Calculated properties

[r2SCAN meta-GGA] BaCa2Pd9 (R-3m): width of the hyperbolic region = 0.00 eV, mean imaginary part of the interband dielectric function from 800 to 2500 nm = 35
[r2SCAN meta-GGA] Ti2ZnIn (I4/mmm): atomic volume = 17 Å3/atom
[r2SCAN+rVV10] C4H9NaO7 (P-1): hole effective mass along a direction 4° from [101] = 30 m_0
[r2SCAN meta-GGA] Na2PaUS6 (P21/c): magnetic moment per atom = 0.0 Bohr magnetons per atom
[r2SCAN meta-GGA] Bi6ZrO12 (R-3): mass density = 8.78 g/cm^3
[r2SCAN+rVV10] Ru4H3BC12O12 (Cm): average electron effective mass = 11.00 m_0
[r2SCAN meta-GGA] Ru2InSi (P4/mmm): spectral position of the reflectivity minimum = 720 nm, reflectance at the dip = 38 %
[r2SCAN meta-GGA] Ti5Ir (Cmmm) (remark: metallic, and in good metals electrons carry most of the heat): B/G ratio = 2.64, longitudinal sound velocity vL = 5.29 km s⁻¹, vt = 2.66 km s⁻¹, average elastic wave velocity vm = 2.98 km s⁻¹, Debye temperature θD = 350 K, minimum phonon thermal conductivity = 0.92 W/(m K)
[r2SCAN+rVV10] SbH3C2O4F6 (Cc): H–O nearest-neighbor distance = 0.99 angstrom, C–O nearest-neighbor distance = 1.20 angstrom, H–F nearest-neighbor distance = 1.61 angstrom, Sb–F nearest-neighbor distance = 1.87 angstrom
[r2SCAN meta-GGA] Ca2CrN3 (C2/c): B/G ratio = 1.89, longitudinal sound velocity vL = 6.91 km s⁻¹, vt = 3.84 km s⁻¹, average elastic wave velocity vm = 4.28 km s⁻¹, Debye temperature θD = 534 K, minimum phonon thermal conductivity = 1.4 W/(m K)
[HSE06 hybrid DFT] RaCN2 (R-3m): calculated smallest direct band-gap energy Eg,dir = 4.65 eV, calculated band-gap energy (incl. SOC) = 3.45 eV, calculated direct band gap with SOC = 4.65 eV
[r2SCAN+rVV10] BaAgTe2S4 (I-42m): density of states at the Fermi level = 0.27 per eV per atom
[r2SCAN meta-GGA] ZrNi4Cu (F-43m): spectral position of the reflectivity minimum = 400 nm, reflectance at the dip = 48 %
[r2SCAN meta-GGA] MoRhPd2 (R3m): Bader volume averaged over Mo sites = 13.5 Å3, Bader volume averaged over Rh sites = 14.9 Å3, Bader volume averaged over Pd sites = 15.2 Å3
[r2SCAN meta-GGA] Sc2SiSe (P4/mmm): absorption cross section per particle volume (C_abs/V) for a small sphere immersed in water, 400 to 700 nm = 16 μm²/μm³, absorption cross section per particle volume (C_abs/V) for a small sphere immersed in water, 700 to 1350 nm = 8.3 μm²/μm³
[r2SCAN meta-GGA] Cr5Al8 (R3m): N_3d(EF) of Cr in states/(eV·Cr atom) = 0.41, N_3p(EF) of Al in states/(eV·Al atom) = 0.13
[r2SCAN meta-GGA] CaLaPd4Al2 (P-6m2): width of the hyperbolic region = 0.00 eV, mean imaginary part of the interband dielectric function from 800 to 2500 nm = 32
[r2SCAN meta-GGA] LiPr2(CN2)2F3 (C2/c) (remark: 4f levels left out): bandgap pressure coefficient αP = 8.5 meV/GPa, calculated band gap volume deformation potential = -0.83 eV, calculated dE_g^dir/d ln V = -1.95 eV, K = 97.8 GPa
[r2SCAN+rVV10] La5SnSb4 (I4/m): imaginary dielectric function ε2 (interband only) at 0.5 eV = 14, imaginary dielectric function ε2 (interband only) at 0.75 eV = 16, imaginary dielectric function ε2 (interband only) at 1 eV = 13, imaginary dielectric function ε2 (interband only) at 1.25 eV = 11, imaginary dielectric function ε2 (interband only) at 1.5 eV = 9.1, imaginary dielectric function ε2 (interband only) at 2 eV = 8.4
[r2SCAN+rVV10] KPb2InBr6 (R3): mean energy of the filled indium 5s states measured from the valence band edge = -2.10 eV, n(In 5p) per atom summed over filled states = 0.8, n(Br 4p) per atom summed over filled states = 5.5, mean energy of the filled bromine 4p states measured from the valence band edge = -2.07 eV
[r2SCAN meta-GGA] La3ZnAl3 (C2/m): atomic volume = 27 Å3/atom
[r2SCAN+rVV10] Li2BaTcCl8 (P-1): conduction-band density-of-states effective mass = 13 m_0, 300 K effective density of conduction-band states NC = 1.2e+21 cm⁻³, gap to the next-higher conduction band in the same spin channel = 0.02 eV, hole effective mass mp* = 4.3 m_0, effective hole mass for density of states calculations = 5.1 m_0, effective density of states in the valence band at 300 K = 2.9e+20 cm⁻³
[r2SCAN+U] Rb4NaNp3O12 (I4/mmm): formation energy per atom = -2.6 eV/atom
[r2SCAN meta-GGA] Ca2CuAlO5 (Ima2): largest on-site spin moment (sphere-integrated) = 0.77 Bohr magnetons, average spin splitting within 1 eV below the valence band maximum = 0.022 eV, average spin splitting in the lowest 1 eV of unoccupied states = 0.016 eV, stabilization energy of the best altermagnetic state over the best competing magnetic state = 2.6 meV per magnetic atom